Ca5Si3/Si(111), with Ga segregated at the interface by DFT (r2SCAN) -> interfacial energy 0.34 J/m²
SrVO3/ZnO(000-1) by DFT (r2SCAN) -> interfacial energy 0.75 J/m²
NiAs2/4H-SiC(0001) by DFT (r2SCAN) -> interfacial energy 1.67 J/m²
NbGe2/GaN(10-10) by DFT (r2SCAN) -> interfacial energy 1.79 J/m²
Mo2S3/AlGaN2(000-1) by DFT (r2SCAN) -> interfacial energy 2.05 J/m²
Zr2Rh/GaAs(110) by DFT (r2SCAN) -> interfacial energy -0.31 J/m²
YAu on Si(001) by DFT (r2SCAN) -> interfacial energy 0.21 J/m²
Ta2AlC/AlGaN2(000-1) by DFT (r2SCAN) -> interfacial energy -1.82 J/m²